{"compound": "amorphous InGaZnO_x (In/Ga/Zn molar ratio 2/1/2)", "system": "metal atom (of those within 4 Å) whose 1s level changes most at interstitial H (charge +1)", "method": "LAK on r2SCAN geometries", "remark": "such values missed their lab check; a learned potential made the glass; some sites aren't minima in HSE06; some sites include a lasting rearrangement of the glass", "mean absolute ⁶⁷Zn quadrupolar coupling constant C_Q over 14 sites where that atom is Zn [MHz]": 22.2, "lowest absolute value of C_Q(⁶⁷Zn) across 14 Zn-occupied sites [MHz]": 12.0, "largest absolute ⁶⁷Zn NQCC (C_Q) of 14 sites with Zn in that position [MHz]": 31.5, "site-to-site variation in the absolute ⁶⁷Zn quadrupole coupling constant C_Q (1σ, 14 zinc sites) [MHz]": 5.8}